DFT results

Q: What does optB88-vdW//rev-vdW-DF2 give for CH2C(C)OH* → CHC(C)OH* + H* on Ir(100) (remark: the same calculation in rev-vdW-DF2 missed its lab check)?
A: The activation barrier from the adsorbed reactant is 0.56 eV.

Task: estimate the optB88-vdW//rev-vdW-DF2 result for the reaction CHCHCHCHCC* → CCHCHCHCC* + H* on Rh(100) (remark: the same calculation in rev-vdW-DF2 missed its lab check).
Answer: activation barrier from the adsorbed reactant 0.76 eV